Computed values

We ran HSE06 on r2SCAN geometries on a Zn atom (with a share of the trapped electrons; neighbours O at 1.93, 2.05 and 2.25 Å; nearest metal Ga at 2.41 Å; 4.02 Å from the defect) at interstitial H (charge -1; as a hydroxyl; nearest metals Zn at 2.3 Å, Zn at 2.3 Å, Ga at 2.5 Å, Ga at 2.8 Å and In at 3.0 Å) in amorphous indium gallium zinc oxide with an atomic ratio of In:Ga:Zn = 1:1:2 (remark: such values missed their lab check; a learned potential made the glass; metals trap two of the electrons, and in HSE06 such forms are almost never as stable as charge +1) and found that its nuclear quadrupole coupling constant C_Q of ⁶⁷Zn is 30.8 MHz and its quadrupolar asymmetry is 0.85.

We ran LAK on r2SCAN geometries on a Zn atom (bonded to 4 O; 3.94 Å from the defect) at an O vacancy holding one H (charge -1; as H on metal; the missing O was bonded to 1 In, 2 Ga and 1 Zn; nearest metals Zn at 1.6 Å, In at 2.0 Å, Ga at 2.3 Å, In at 3.2 Å and Ga at 3.4 Å) in amorphous InGaZnO4 of low density (5.24 g/cm³) (remark: such values missed their lab check; a learned potential made the glass; it may ionize in a larger cell; metals trap two of the electrons, and in HSE06 such forms are almost never as stable as charge +1) and found that its nuclear quadrupole coupling constant C_Q of ⁶⁷Zn is 23.3 MHz.

When a Zn atom (bonded to 4 O; 1.88 Å from the defect) at an O vacancy (charge +2; the missing O was bonded to 1 In and 3 Zn; nearest metals Zn at 1.9 Å, In at 2.6 Å, Zn at 2.7 Å, Zn at 2.7 Å and Zn at 3.1 Å) in amorphous In-Zn oxide (In:Zn = 1:3) is calculated with r2SCAN (remark: such values missed their lab check; a learned potential made the glass; the sign means little, as η is near 1), the nuclear quadrupole coupling constant C_Q of ⁶⁷Zn is -12.0 MHz and the quadrupolar asymmetry is 0.99.

When a Zn atom (bonded to 4 O at 1.88 to 1.97 Å) in amorphous indium gallium zinc oxide with an atomic ratio of In:Ga:Zn = 2:1:2 (defect-free, quenched sample 2) is calculated with HSE06 on r2SCAN geometries (remark: such values missed their lab check; a learned potential made the glass), the nuclear quadrupole coupling constant C_Q of ⁶⁷Zn is -16.6 MHz.

When a Zn atom (bonded to 4 O at 1.91 to 2.02 Å) in amorphous indium gallium zinc oxide with an atomic ratio of In:Ga:Zn = 5:1:3 (defect-free, quenched sample 1) is calculated with r2SCAN with semicore states (remark: such values missed their lab check; a learned potential made the glass), the nuclear quadrupole coupling constant C_Q of ⁶⁷Zn is 24.6 MHz.

We ran HSE06 on r2SCAN geometries on a Zn atom (bonded to 5 O; 3.94 Å from the defect) at an O vacancy holding two H (charge +2; as one H on metal and a hydroxyl; the missing O was bonded to 2 In, 1 Ga and 1 Zn; nearest metals Ga at 1.7 Å, In at 2.2 Å, Zn at 2.6 Å, In at 2.7 Å and Ga at 3.7 Å) in amorphous indium gallium zinc oxide with an atomic ratio of In:Ga:Zn = 1:3:2 (remark: such values missed their lab check; a learned potential made the glass) and found that its nuclear quadrupole coupling constant C_Q of ⁶⁷Zn is 10.7 MHz.

We ran HSE06 on r2SCAN geometries on a Zn atom (bonded to 5 O at 2.01 to 2.10 Å) in amorphous In-Ga-Zn oxide (In:Ga:Zn = 3:1:1) (defect-free, quenched sample 4) (remark: such values missed their lab check; a learned potential made the glass) and found that its nuclear quadrupole coupling constant C_Q of ⁶⁷Zn is 8.8 MHz.

When a Zn atom (bonded to 5 O; 3.93 Å from the defect) at an O vacancy (charge 0; the missing O was bonded to 3 Ga; nearest metals Ga at 1.6 Å, Ga at 1.7 Å, Ga at 2.4 Å, Ga at 2.8 Å and Ga at 3.2 Å) in amorphous indium gallium zinc oxide with an atomic ratio of In:Ga:Zn = 1:4:1 is calculated with r2SCAN (remark: such values missed their lab check; a learned potential made the glass), the nuclear quadrupole coupling constant C_Q of ⁶⁷Zn is -7.0 MHz and the quadrupolar asymmetry is 0.40.

When a Zn atom (bonded to 4 O; 3.58 Å from the defect) at an O vacancy (charge 0; the missing O was bonded to 1 In, 1 Ga and 1 Zn; nearest metals Ga at 1.4 Å, In at 1.8 Å, Zn at 2.5 Å, In at 3.5 Å and In at 3.5 Å) in amorphous In-Ga-Zn oxide (In:Ga:Zn = 1:1:4) is calculated with r2SCAN (remark: such values missed their lab check; a learned potential made the glass), the nuclear quadrupole coupling constant C_Q of ⁶⁷Zn is 24.8 MHz and the quadrupolar asymmetry is 0.55.

We ran r2SCAN on a Zn atom (bonded to 4 O; 2.69 Å from the defect) at interstitial H (charge -1; as a hydroxyl; nearest metals Zn at 2.2 Å, In at 2.5 Å, In at 2.6 Å, Ga at 2.7 Å and Zn at 2.7 Å) in amorphous indium gallium zinc oxide with an atomic ratio of In:Ga:Zn = 2:2:1 (remark: such values missed their lab check; a learned potential made the glass; metals trap two of the electrons, and in HSE06 such forms are almost never as stable as charge +1; includes a lasting rearrangement of the glass) and found that its nuclear quadrupole coupling constant C_Q of ⁶⁷Zn is 17.0 MHz and its quadrupolar asymmetry is 0.73.

When a Zn atom (bonded to 4 O at 1.92 to 2.03 Å) in amorphous indium gallium zinc oxide with an atomic ratio of In:Ga:Zn = 1:3:6 (defect-free, quenched sample 2) is calculated with r2SCAN (remark: such values missed their lab check; a learned potential made the glass), the nuclear quadrupole coupling constant C_Q of ⁶⁷Zn is -16.5 MHz and the quadrupolar asymmetry is 0.20.

When a Zn atom (bonded to 4 O; 3.04 Å from the defect) at interstitial H (charge -1; as a hydroxyl; nearest metals Zn at 2.4 Å, Zn at 2.4 Å, Zn at 2.5 Å, In at 2.8 Å and In at 2.9 Å) in amorphous indium gallium zinc oxide with an atomic ratio of In:Ga:Zn = 3:1:2 is calculated with HSE06 on r2SCAN geometries (remark: such values missed their lab check; a learned potential made the glass; metals trap two of the electrons, and in HSE06 such forms are almost never as stable as charge +1; the sign means little, as η is near 1), the nuclear quadrupole coupling constant C_Q of ⁶⁷Zn is -15.4 MHz.